Simulation summary

SnMgSe$_{2}$ [P6$_{3}$mc, no. 186], +1.6% uniaxial strain along [1-100], other dimensions held
functional: DD-PBE0
calculated band gap: 1.61 eV

laitakarite (Bi$_{4}$Se$_{2}$S)
functional: HSE06+D3(BJ)
calculated band gap: 0.00 eV

PdAg$_{7}$ [Fm-3m, no. 225]
functional: SG4
calculated band gap: 0.00 eV

BaLuO$_{6}$Br [P312, no. 149], on the lattice of BaLuO6I
functional: HSE
calculated band gap: 2.72 eV

GaAlS$_{2}$Se [Cm, no. 8], -0.5% biaxial strain in the (100) plane
functional: GW (G0W0 from HSE06)
calculated band gap: 3.69 eV

cadmium oxide (CdO) [R3m, no. 160], +2% uniaxial strain along [0001], other dimensions held
functional: B3LYP+SOC
calculated band gap: 1.33 eV
experimental value: CdO (Fm-3m): optical gap = 2.29 eV (polycrystal, direct, Burstein-shifted, electron concentration 0.9 to 1.6e20 cm-3, photocurrent quantum yield spectra)

Cs$_{2}$TlCl$_{3}$ [Immm, no. 71], -1.5% biaxial strain in the (001) plane
functional: r²SCAN
calculated band gap: 4.42 eV

Al$_{7}$As$_{2}$Sb$_{5}$ [R3m, no. 160], +2% uniaxial strain along [11-20], other dimensions held
functional: BEEF-vdW
calculated band gap: 0.36 eV

CaCu4Cd [F-43m], on the lattice of CaCu4In
functional: HSE
calculated band gap: 0.00 eV

CaMgAu$_{2}$Ga [I-4m2, no. 119]
functional: HSE
calculated band gap: 0.00 eV

Pb$_{2}$SnSSe$_{2}$ [P-3m1, no. 164], -1% biaxial strain in the (10-10) plane
functional: HISS
calculated band gap: 0.31 eV

Sc$_{2}$ZnGeN$_{4}$ [I-4, no. 82], +0.8% biaxial strain in the (110) plane
functional: HISS
calculated band gap: 4.53 eV

CdPbN2 [I-42d]
functional: WC
calculated band gap: 0.00 eV

Al4P2AsSb [Pmm2]
functional: DFT-LDA
calculated band gap: 0.46 eV

orthorhombic bismuth metasilicate [Cmc2$_{1}$, no. 36], -1% uniaxial strain along [100]
functional: DFT-LDA
calculated band gap: 2.65 eV

PbGe$_{4}$SiN$_{8}$ [R3m, no. 160]
functional: evGW@r²SCAN
calculated band gap: 2.11 eV

In$_{3}$BN$_{3}$P [P3m1, no. 156]
functional: SCAN
calculated band gap: 0.00 eV

ordered HgS$_{0.75}$Te$_{0.25}$ [R3m, no. 160], on the lattice of Cd4S3Te
functional: HSE
calculated band gap: 0.00 eV

Sn$_{2}$Ge$_{3}$S$_{2}$Se$_{3}$ [R3m, no. 160], -2.25% uniaxial strain along [0001]
functional: HSEsol
calculated band gap: 0.40 eV

HfMoZrCN$_{2}$ [Cmcm, no. 63], at 8 GPa
functional: HSE
calculated band gap: 0.00 eV

SrVZnF6 [P312]
functional: HSE
calculated band gap: 2.80 eV

In$_{4}$Al$_{2}$PSb$_{5}$ [P3m1, no. 156]
functional: HSE
calculated band gap: 0.00 eV

Ga$_{2}$AlP$_{3}$ [Cmc2$_{1}$, no. 36]
functional: HSE
calculated band gap: 2.33 eV

CsScS$_{2}$ [P6$_{3}$/mmc, no. 194], -1.5% uniaxial strain along [1-100]
functional: r²SCAN
calculated band gap: 1.96 eV